DFT results

With PBEsol+DMFT, we obtain for the (010) surface of YNiZn3 in P21/m (4.0 Å film) a largest screened d-shell local moment in the paramagnetic phase of 0.043 μ_B, a maximum equal-time d-shell moment of 0.929 μ_B and a mass enhancement factor of 1.069.
With PBEsol+DMFT, we obtain for tetragonal CuFePdPt in I-4m2 a largest screened d-shell local moment in the paramagnetic phase of 2.881 μ_B and a maximum equal-time d-shell moment of 3.011 μ_B.
Calculations on a substitutional Rh impurity at the Ta site (Rh_Ta) in orthorhombic LaO4Ta (12.5% Rh-doped) with PBEsol+DMFT yield a largest screened d-shell local moment in the paramagnetic phase of 1.234 μ_B and a maximum equal-time d-shell moment of 1.760 μ_B.
Calculations on tetragonal Ga4Nb2Ti(101) in I4/mmm (film thickness 4.2 Å) with PBEsol+DMFT yield a largest screened d-shell local moment in the paramagnetic phase of 0.280 μ_B, a maximum equal-time d-shell moment of 1.762 μ_B and a mass enhancement factor of 1.161.
Calculations on a substitutional Hg impurity at the In site (Hg_In) in cubic Ba2InO6Ru in Fm-3m (substituted fraction x = 1/4) with PBEsol+DMFT (remark: not the ground state) yield a largest screened d-shell local moment in the paramagnetic phase of 2.370 μ_B and a maximum equal-time d-shell moment of 2.692 μ_B.
Calculations on hexagonal C2NbSc in P6_3/mmc with PBEsol+DMFT yield a largest screened d-shell local moment in the paramagnetic phase of 0.040 μ_B, a maximum equal-time d-shell moment of 1.637 μ_B and a mass enhancement factor of 1.022.
With PBEsol+DMFT, we obtain for Ag substituting for Ru in RuCoCuAl in F-43m (1 in 8) a largest screened d-shell local moment in the paramagnetic phase of 0.620 μ_B and a maximum equal-time d-shell moment of 1.506 μ_B.
With PBEsol+DMFT, we obtain for a neutral vacancy on the Sr sublattice (V_Sr) in tetragonal F2MnS2Sr2 in P-4m2 (periodic cell with 28 atoms) a largest screened d-shell local moment in the paramagnetic phase of 4.422 μ_B and a maximum equal-time d-shell moment of 4.496 μ_B.